Crystal, Symmetry, Method, Remark, Enthalpy of formation [eV per atom]
orthorhombic MnFe7B4, Cmm2, r2SCAN, doubtful: it includes the strain energy of another functional's geometry, -0.20